[DFT-r2SCAN] low-density amorphous InGaZnO4 (5.24 g/cm³), Ga atom (bonded to 4 O; 3.81 Å from the defect) at interstitial H (charge +1; as a hydroxyl; nearest metals Ga at 2.4 Å, Ga at 2.5 Å, Ga at 2.5 Å, Ga at 2.6 Å and Zn at 2.8 Å) (remark: not checked against measurements; a learned potential made the glass; without the cell's charged background, about 0.2 eV higher per unit of positive charge; with the core hole its sign may differ): initial-state Ga 1s binding-energy shift (relative to its element's mean in the defect-free film) = 0.08 eV, initial-state Ga 1s binding-energy shift (relative to the same atom without the defect) = 0.03 eV